First-principles data

crystal  system  method  remark  d_short(Ti-O) of the reacting pairs at the TS [Å]  larger reactive Ti-O separation at the transition state [Å]  d_short(Cl-Ti) of the reacting pairs at the TS [Å]  larger reactive Cl-Ti separation at the transition state [Å]
amorphous TiO₂ surface with an OH density of 4.1 nm⁻²  reaction [C2H3O2]* + TiCl4 → Cl* + [C2H3O2]TiCl3* at a full inhibitor layer of acetic acid (bound by AcOH + OH* → C2H3O2* + H2O; 4.1 per nm²), less one molecule per cell,, in-plane cell area 1.46 nm²  r2SCAN+rVV10  one patch of a glass that a learned potential made  2.12  3.15  2.37  3.07